DFT results

Q: What does r²SCAN give for LiPb2SbS4 in Imma, orthorhombic?
A: The S 3p orbital occupancy per atom is 4.7 and the occupied S 3p band centre relative to EF is -3.06 eV.

Q: What does r2SCAN + SOC give for Fr2LiLaI6 in Fm-3m, cubic?
A: The SOC-corrected r2SCAN band gap is 3.27 eV.

Task: estimate the HSE result for P2Se7 in P-1.
Answer: calculated Eg (direct) 1.85 eV and calculated Eg^SOC 1.69 eV

Q: What does r2SCAN+rVV10 shifted to the HSE06 gap give for C3H4N9O3Rb in P-1, triclinic?
A: The principal refractive index at 589 nm (32° from a) is 1.65, the refractive index at 589 nm for light polarized at 32° to b is 1.70 and the refractive index at 589 nm at 30° to the c axis is 1.83.

Q: What does r²SCAN give for Ti5VFe4 in P4/mmm?
A: The Fermi-level DOS projected onto Ti 3d orbitals (per eV per Ti atom) is 0.46, the Fermi-level DOS projected onto V 3d orbitals (per eV per V atom) is 0.86 and the Fermi-level DOS projected onto Fe 3d orbitals (per eV per Fe atom) is 0.18.

Task: estimate the r²SCAN result for ordered Mg4.5Zn0.5In in P4/mmm, tetragonal.
Answer: average QTAIM atomic volume of Mg 11.8 Å3, average QTAIM atomic volume of Zn 41.7 Å3 and average QTAIM atomic volume of In 54.5 Å3

Q: What does r2SCAN+rVV10 give for SrPt2Bi4 in P42/mnm, tetragonal?
A: The interband ε2 at 3 eV is 13 and the interband ε2 at 5 eV is 8.8.

Q: What does r²SCAN give for Ti6VGa5 in P2/m?
A: The Fermi-level DOS projected onto Ti 3d orbitals (per eV per Ti atom) is 0.75, the Fermi-level DOS projected onto V 3d orbitals (per eV per V atom) is 0.62, the Fermi-level DOS projected onto Ga 4s orbitals (per eV per Ga atom) is 0.012 and the Fermi-level DOS projected onto Ga 4p orbitals (per eV per Ga atom) is 0.15.

Q: What does r²SCAN give for 57Fe Mössbauer spectroscopy of CaMg2FeH8 in P-3m1, trigonal?
A: The isomeric shift of Fe referred to alpha iron is -0.08 mm/s, the Fe Mössbauer ΔEQ is 0.16 mm/s, the electric field gradient Vzz at Fe is 0.96 ×10²¹ V/m² and the Fe quadrupolar asymmetry parameter ηQ is 0.00.

Q: What does r²SCAN give for RuZn3 in I4/mmm, tetragonal (remark: metallic, and in good metals electrons carry most of the heat)?
A: The K/G is 2.11, the speed of sound (longitudinal) is 5.22 km s⁻¹, the transverse speed of sound is 2.81 km s⁻¹, the average speed of sound is 3.14 km s⁻¹, the Debye characteristic temperature is 392 K and the amorphous limit of the lattice thermal conductivity is 1.1 W m⁻¹ K⁻¹.

Task: estimate the r²SCAN result for La4CoNi2 in C2/m, monoclinic.
Answer: volume per atom 26.0 Å³/atom

Q: What does r²SCAN give for CAS2 in P-1, triclinic?
A: The dNN(Si–O) is 1.59 Å, the dNN(Al–O) is 1.71 Å and the dNN(Ca–O) is 2.30 Å.

Task: estimate the r²SCAN result for TiAgAu4 in Pmmm, orthorhombic.
Answer: average QTAIM atomic volume of Ti 10.3 Å3, average QTAIM atomic volume of Ag 15.6 Å3 and average QTAIM atomic volume of Au 19.4 Å3

Q: What does r2SCAN+rVV10 give for FrLa2AgS4 in Cmcm, orthorhombic?
A: The E(VB) − E(VB−1) is 0.00 eV.

Q: What does r²SCAN give for ScPdAl4 in Cmcm?
A: The Fermi-level DOS projected onto Sc 3d orbitals (per eV per Sc atom) is 0.64, the Fermi-level DOS projected onto Pd 4d orbitals (per eV per Pd atom) is 0.094 and the Fermi-level DOS projected onto Al 3p orbitals (per eV per Al atom) is 0.18.

Q: What does r2SCAN+rVV10 give for CaAuScTe3 in P21/m, monoclinic?
A: The elastic constant C11 is 64.1 GPa, the elastic constant C12 is 25.4 GPa, the elastic constant C13 is 35.2 GPa, the elastic constant C22 is 94.3 GPa, the elastic constant C23 is 33.1 GPa and the elastic constant C33 is 69.8 GPa.